Calculated properties

uncovered, distorted (100) face of TaN in its cubic phase, surface Ta atom (bonded to 5 N, and to Cl of the adsorbate; 0.7 Å below the adsorbate-free surface's top heavy atom; one of 2 alike) beside intact adsorbed MoCl5, 0.65 nm⁻² coverage by r2SCAN+rVV10 (remark: the thin slab distorts; the surface is metastable, as it has a lower form; may be in another magnetic state) → smallest bond length d(Ta–N) 2.15 angstrom, maximum Ta–N bond length 2.30 angstrom, Ta–Cl bond length to the adsorbate 2.46 angstrom
a-Ta$_2$O$_5$ functionalized with OH at 4.7 groups/nm², Ta atom (in C8H19N2Ta; bonded to 2 N, and to 2 O of the surface) of the adsorbed product of the step O-H* + O-Ta(NtBu)(NEt2)2* → (O)2Ta(NtBu)(NEt2)* + HNEt2 (earlier: Ta(NtBu)(NEt2)3 binds at O-H and loses NEt2 as HNEt2), 0.79 nm⁻² coverage by r2SCAN+rVV10 (remark: one small patch, and a learned potential made the glass; the surface is metastable, as it has a lower form; the product may have lower forms) → smallest bond length d(Ta–N) 1.76 angstrom, maximum Ta–N bond length 1.94 angstrom, distance from Ta to the nearest surface O atom 1.93 angstrom, longest Ta–O(surf) bond length 2.03 angstrom, height along the surface normal, measured from the adsorbate-free slab's topmost heavy atom -0.7 angstrom